With r2SCAN+rVV10, we obtain for a Pca2_1 HfO2 (101) slab in vacuum (4 cation layers) (without surface passivation, polar axis along [001]) (remark: not checked against measurements) an interlayer spacing between cation layers 1 and 2 (numbered from the positively polarized surface) of 1.323 Å, an interlayer spacing between cation layers 2 and 3 (numbered from the positively polarized surface) of 2.119 Å and an interlayer spacing between cation layers 3 and 4 (numbered from the positively polarized surface) of 1.531 Å.